First-principles data

Compound & Symmetry & Functional & Remark & Softest optical mode frequency at q = 0 (negative if unstable) [cm^-1] \\
\hline
Pt3Bi4Te2 & P31m & PET-OMat-S (machine-learned potential) & - & 48.99 \\
SrRu2SiP & I4mm & GGA-PBEsol & - & 132.9 \\
Sr3Ni3Ga4 & R3m & GGA-PBEsol & - & 80.10 \\
Pd2NiAu & P4/mmm & GGA-PBEsol & - & 89.57 \\
HfZn8 & I4/mmm & GGA-PBEsol & - & 73.60 \\
In5As2Sb3 & Cm & SevenNet-l3i5 (machine-learned potential) & - & 32.48 \\
Tl3In2I5 & C2/m & GGA-PBEsol & - & 26.13 \\
MgPt2Al & I4/mmm & GGA-PBEsol & - & 73.21 \\
V2MoB4 & Immm & GGA-PBEsol & - & 221.2 \\
La3FeAu & C2/m & MACE-MPA-0 (machine-learned potential) & - & 17.56 \\
TaNi6Cu5 & P2/m & EAM (force field) & - & 99.16 \\
MgPbS2 & R-3m & GGA-PBEsol & - & 84.54 \\
Zr4CuGa & P4/mcc & MACE-MPA-0 (machine-learned potential) & - & 68.21 \\
Sc4Pd2Ag & R-3m & PET-OMat-S (machine-learned potential) & - & 77.26 \\
Au3Sn2Ge2 & C2/m & GGA-PBEsol & doubtful: it relaxed to a cell whose proportions differ from the given one's by over 8% & 23.50 \\
IrRh4In5 & P4/mmm & GGA-PBEsol & - & 50.21 \\